First-principles data

## am-HfAl2O5
PBEsol on r2SCAN+rVV10 cells results
remark: a learned potential made the glass
computed Eg (tail states included): 4.12 eV

## organosilicate glass (SiCOH) with one methyl group to three Si
HSE06 on r2SCAN+rVV10 cells results
remark: the glass is a bond-switching model
computed Eg (tail states included): 7.25 eV